Simulation summary

Crystal	Space group	System	Functional	Remark	Result
ordered Hf0.2Zr0.3Ti0.5Zn	I4mm	-	PBEsol	-	average volume per atom 16.3 Å³ per atom
SnBr2(0001) surface	P6_3/m	8.8 Å film	HSE12s	-	electron affinity (EA) 3.24 eV
ordered Zr0.5Ti0.5NiGe2	P4mm	-	BEEF-vdW	-	DOS near E_F (about ±0.4 eV) 0.688 states/eV per atom
La6RuSn2	P-62m	-	optB88-vdW	-	DOS near E_F (about ±0.2 eV) 1.179 states/eV per atom
Mo4NiCuAl10	Pmmm	-	r2SCAN	-	DOS near E_F (about ±0.4 eV) 0.424 states/eV per atom
BaMg2Ga6	Immm	In incorporated on the Ga sublattice (In_Ga) (3-fold site), 1 in 24	r2SCAN	-	DOS near E_F (about ±0.4 eV) 0.300 states/eV per atom
MgTi4Rh5	P4/mmm	-	PBEsol	-	formation energy -0.75 eV/atom
TaMo7	R-3m	W incorporated on the Mo sublattice (W_Mo) (site 2 of 4), 1 in 28	r2SCAN+SOC	-	substitutional energy 0.05 eV
SnHg3Se4	Pmn2_1	-	rev-vdW-DF2	doubtful	reciprocal of the direction-averaged inverse hole effective mass 0.717 m_e
ordered PbS0.2Se0.4Te0.4	C2/m	-	HSE06	doubtful: it includes the strain energy of another functional's geometry	formation energy -0.53 eV/atom
ordered ZnS0.125Se0.125Te0.75	Pmm2	neutral Te antisite on the Zn site (Te_Zn) (next to 1 S, 1 Se and 2 Te), 32-atom cell	HSE06	-	computed maximum gap around the Fermi energy 1.200 eV; computed highest occupied to lowest unoccupied eigenvalue gap 0.072 eV
Zr4Cu4AlGa3	P-43m	-	r2SCAN	-	average volume per atom 17.7 Å³ per atom